Compound & Symmetry & System & Theory & Remark & γ_surf [J m⁻²] \\
\hline
tetragonal Pd4SiP & I41/amd & (110) surface plane, slab thickness = 6.0 Å & optB88-vdW & doubtful: it includes the strain energy of another functional's geometry & 1.18 \\
KEuPdO3 & C2/m & (100) surface, 6.3 Å film & SevenNet-0 (machine-learned potential) & - & 0.49 \\
tetragonal Pt4Au & I4/m & (101) surface plane, slab thickness = 10.0 Å & EAM (force field) & - & 1.50 \\
Ti5AuIn4 & P4/mmm & (101) surface, 11.7 Å film & hybrid DFT (HSE06) & doubtful: it includes the strain energy of another functional's geometry & 1.70 \\
monoclinic Sc5Fe & C2/m & (100) surface plane, slab thickness = 10.2 Å & DFT-PBEsol & - & 1.11 \\
orthorhombic CsOsNO3 & Pnma & (010) surface plane, slab thickness = 10.9 Å & r²SCAN+D3(BJ)-ATM & - & 0.21 \\
orthorhombic PbO2 & Pnma & (100) surface plane, slab thickness = 8.1 Å & MS-B86bl & doubtful: it includes the strain energy of another functional's geometry & 0.36 \\
KCuO2 & Cmcm & (100) surface, 8.9 Å film & hybrid DFT (HSE06) & - & 0.24 \\
tetragonal MnRh5In4 & P4/mmm & (110) surface plane, slab thickness = 8.9 Å & HSE03 & doubtful: it includes the strain energy of another functional's geometry & 1.44 \\
hexagonal LiCaSn & P-6m2 & (11-20) surface plane, slab thickness = 4.9 Å & MACE-MPA-0 (machine-learned potential) & - & 0.63 \\
L21 Ni2CuSb & - & (110) surface plane, slab thickness = 10.4 Å & DFT (r2SCAN) & - & 1.09 \\
tetragonal Ca2Ir2In & P4/mbm & (100) surface plane, slab thickness = 6.9 Å & PET-OMAD-S (machine-learned potential) & - & 1.12 \\